First-principles data

Crystal & Space group & Case & Method & Remark & Specific surface energy [J/m²] \\
\hline
fluorite-type nickel disilicide(111) slab & - & 9.3 Å thick film & PET-MAD-S 1.6 (machine-learned potential) & - & 1.29 \\
Cd2Zn3S4Se(11-20) slab & R3m, No. 160 & 4.0 Å thick film & DFT (PBEsol) & - & 0.35 \\
MnP-type palladium monogermanide(010) slab & Pnma, No. 62 & 5.3 Å thick film & r2SCAN meta-GGA & - & 1.16 \\
NiRu(101) slab & P4/mmm, No. 123 & 10.5 Å thick film & DFT (PBEsol) & - & 2.41 \\
Ru5Pt(010) slab & Pmmn, No. 59 & 19.3 Å thick film & DFT (PBEsol) & - & 3.33 \\
GaAl2P3(100) slab & Imm2, No. 44 & 5.8 Å thick film & PET-OMAD-S+D3(BJ) (machine-learned potential) & - & 1.30 \\
rutile VO2 & P42/mnm & (100) surface, 9.1 Å film & DFT (PBE) & doubtful: it includes the strain energy of another functional's geometry & 0.59 \\
chalcopyrite ZnSiP2 & I-42d & (110) surface, 5.7 Å film & SevenNet-0 (machine-learned potential) & - & 0.65 \\